r2SCAN+rVV10 gives 1L TiS₃ on a PtTe electrode a work per unit area to rigidly separate the interface of 0.369 J/m², an interfacial separation d_int of 3.24 angstrom, a contact work function of 4.78 eV and a VL shift on addition of the two-dimensional layer of 0.281 eV.
r2SCAN+rVV10 gives 1L WSSe (Se side down) on a NbS₂ electrode a work per unit area to rigidly separate the interface of 0.347 J/m², an interfacial separation d_int of 3.30 angstrom, a contact work function of 6.29 eV and a VL shift on addition of the two-dimensional layer of -0.316 eV.
r2SCAN+rVV10 gives 1L WS₂ on a Rh(111) electrode a work per unit area to rigidly separate the interface of 1.30 J/m², an interfacial separation d_int of 2.28 angstrom, a contact work function of 5.28 eV and a VL shift on addition of the two-dimensional layer of -0.526 eV.
r2SCAN+rVV10 gives 1L ZrNCl on a NiSi₂(111) electrode a work per unit area to rigidly separate the interface of 0.264 J/m², an interfacial separation d_int of 3.31 angstrom, a contact work function of 4.57 eV and a VL shift on addition of the two-dimensional layer of 0.221 eV.
r2SCAN+rVV10 gives 1L PtSe₂ on a Pt(111) electrode a work per unit area to rigidly separate the interface of 1.49 J/m², an interfacial separation d_int of 2.30 angstrom, a contact work function of 5.83 eV and a VL shift on addition of the two-dimensional layer of -0.699 eV.
r2SCAN+rVV10 predicts that monolayer PdS2 on VS2 has a work per unit area to rigidly separate the interface of 0.325 J/m², an interfacial separation d_int of 2.98 angstrom, a contact work function of 5.67 eV and a VL shift on addition of the two-dimensional layer of -0.183 eV.
r2SCAN+rVV10 predicts that 1L PdS₂ on a RuAl(110) electrode (remark: the sheet didn't stay whole) has a work per unit area to rigidly separate the interface of 2.72 J/m², an interfacial separation d_int of 2.04 angstrom, a contact work function of 4.83 eV and a VL shift on addition of the two-dimensional layer of 0.564 eV.
r2SCAN+rVV10 gives 1L Bi₂Te₃ on an Ir(100) electrode (remark: the sheet didn't stay whole) a work per unit area to rigidly separate the interface of 3.95 J/m², an interfacial separation d_int of 2.12 angstrom, a contact work function of 5.75 eV and a VL shift on addition of the two-dimensional layer of -0.895 eV.
r2SCAN+rVV10 gives 1L WSe₂ on an Ir(111) electrode a work per unit area to rigidly separate the interface of 1.03 J/m², an interfacial separation d_int of 2.53 angstrom, a contact work function of 5.61 eV and a VL shift on addition of the two-dimensional layer of -1.16 eV.
r2SCAN+rVV10 gives monolayer PdSe2 on TaS2 a work per unit area to rigidly separate the interface of 0.316 J/m², an interfacial separation d_int of 3.01 angstrom, a contact work function of 6.12 eV and a VL shift on addition of the two-dimensional layer of -0.583 eV.
r2SCAN+rVV10 gives 1L WSSe (Se side down) on a Mo(100) electrode a work per unit area to rigidly separate the interface of 1.52 J/m², an interfacial separation d_int of 2.42 angstrom, a contact work function of 3.91 eV and a VL shift on addition of the two-dimensional layer of 0.840 eV.
r2SCAN+rVV10 predicts that monolayer WS2 on Nb(100) (remark: the sheet didn't stay whole) has a work per unit area to rigidly separate the interface of 2.39 J/m², an interfacial separation d_int of 2.18 angstrom, a contact work function of 3.65 eV and a VL shift on addition of the two-dimensional layer of 0.853 eV.
r2SCAN+rVV10 gives monolayer InSe on ZrSiS a work per unit area to rigidly separate the interface of 0.290 J/m², an interfacial separation d_int of 3.09 angstrom, a contact work function of 4.83 eV and a VL shift on addition of the two-dimensional layer of -0.0525 eV.
r2SCAN+rVV10 gives 1L MoS₂ on a Ta(100) electrode (remark: the sheet didn't stay whole) a work per unit area to rigidly separate the interface of 4.01 J/m², an interfacial separation d_int of 2.02 angstrom, a contact work function of 3.92 eV and a VL shift on addition of the two-dimensional layer of 1.15 eV.
r2SCAN+rVV10 gives 1L HfS₂ on a TiN(100) electrode a work per unit area to rigidly separate the interface of 0.944 J/m², an interfacial separation d_int of 2.79 angstrom, a contact work function of 2.88 eV and a VL shift on addition of the two-dimensional layer of 2.15 eV.
r2SCAN+rVV10 gives monolayer PtSe2 on WSi2(110) a work per unit area to rigidly separate the interface of 1.21 J/m², an interfacial separation d_int of 2.58 angstrom, a contact work function of 4.27 eV and a VL shift on addition of the two-dimensional layer of 0.624 eV.
r2SCAN+rVV10 gives 1L WSi₂N₄ on a Sn(100) electrode a work per unit area to rigidly separate the interface of 0.323 J/m², an interfacial separation d_int of 3.56 angstrom, a contact work function of 4.24 eV and a VL shift on addition of the two-dimensional layer of -0.278 eV.
r2SCAN+rVV10 predicts that monolayer SnS2 on TaS2 has a work per unit area to rigidly separate the interface of 0.242 J/m², an interfacial separation d_int of 3.31 angstrom, a contact work function of 6.13 eV and a VL shift on addition of the two-dimensional layer of -0.0962 eV.
r2SCAN+rVV10 predicts that 1L MoTe₂ on a Pd(100) electrode has a work per unit area to rigidly separate the interface of 1.74 J/m², an interfacial separation d_int of 2.34 angstrom, a contact work function of 5.18 eV and a VL shift on addition of the two-dimensional layer of -0.716 eV.
r2SCAN+rVV10 gives 1L SnS₂ on a Ru(0001) electrode (remark: the sheet didn't stay whole) a work per unit area to rigidly separate the interface of 6.15 J/m², an interfacial separation d_int of 1.79 angstrom, a contact work function of 5.14 eV and a VL shift on addition of the two-dimensional layer of 0.745 eV.
r2SCAN+rVV10 gives 1L WS₂ on a Ta(110) electrode a work per unit area to rigidly separate the interface of 1.65 J/m², an interfacial separation d_int of 2.41 angstrom, a contact work function of 4.92 eV and a VL shift on addition of the two-dimensional layer of -0.289 eV.
r2SCAN+rVV10 predicts that 1L Bi₂Te₃ on an Au(100) electrode has a work per unit area to rigidly separate the interface of 0.862 J/m², an interfacial separation d_int of 2.54 angstrom, a contact work function of 5.18 eV and a VL shift on addition of the two-dimensional layer of -0.686 eV.
r2SCAN+rVV10 gives 1L MoSe₂ on a Cd(0001) electrode a work per unit area to rigidly separate the interface of 0.458 J/m², an interfacial separation d_int of 3.24 angstrom, a contact work function of 3.85 eV and a VL shift on addition of the two-dimensional layer of 0.348 eV.
r2SCAN+rVV10 predicts that 1L SnS on a Pd(110) electrode (remark: the sheet didn't stay whole) has a work per unit area to rigidly separate the interface of 2.85 J/m², an interfacial separation d_int of 1.39 angstrom, a contact work function of 4.87 eV and a VL shift on addition of the two-dimensional layer of -0.836 eV.
r2SCAN+rVV10 predicts that 1L ZrSe₂ on a VTe₂ electrode has a work per unit area to rigidly separate the interface of 0.266 J/m², an interfacial separation d_int of 3.55 angstrom, a contact work function of 4.83 eV and a VL shift on addition of the two-dimensional layer of 0.401 eV.
r2SCAN+rVV10 predicts that monolayer BiOCl on RuO2(110) (remark: the sheet didn't stay whole) has a work per unit area to rigidly separate the interface of 0.540 J/m², an interfacial separation d_int of 1.89 angstrom, a contact work function of 5.49 eV and a VL shift on addition of the two-dimensional layer of -0.322 eV.
r2SCAN+rVV10 gives 1L SnS₂ on an Ag(111) electrode a work per unit area to rigidly separate the interface of 0.902 J/m², an interfacial separation d_int of 2.39 angstrom, a contact work function of 4.50 eV and a VL shift on addition of the two-dimensional layer of 0.564 eV.
r2SCAN+rVV10 predicts that 1L WS₂ on a Ru(101̄0) electrode has a work per unit area to rigidly separate the interface of 1.64 J/m², an interfacial separation d_int of 2.23 angstrom, a contact work function of 4.83 eV and a VL shift on addition of the two-dimensional layer of -0.143 eV.
r2SCAN+rVV10 gives monolayer MoSe2 on ZrSiSe a work per unit area to rigidly separate the interface of 0.295 J/m², an interfacial separation d_int of 3.43 angstrom, a contact work function of 4.97 eV and a VL shift on addition of the two-dimensional layer of 0.0544 eV.
r2SCAN+rVV10 predicts that 1L PdSe₂ on an Al(100) electrode (remark: the sheet didn't stay whole) has a work per unit area to rigidly separate the interface of 3.22 J/m², an interfacial separation d_int of 1.78 angstrom, a contact work function of 4.43 eV and a VL shift on addition of the two-dimensional layer of 0.939 eV.
r2SCAN+rVV10 gives 1L BiOI on a Ru(101̄0) electrode a work per unit area to rigidly separate the interface of 0.919 J/m², an interfacial separation d_int of 2.54 angstrom, a contact work function of 4.83 eV and a VL shift on addition of the two-dimensional layer of -0.500 eV.
r2SCAN+rVV10 predicts that 1L HfS₂ on a Ti(101̄0) electrode (remark: the sheet didn't stay whole) has a work per unit area to rigidly separate the interface of 3.12 J/m², an interfacial separation d_int of 1.43 angstrom, a contact work function of 3.84 eV and a VL shift on addition of the two-dimensional layer of 1.30 eV.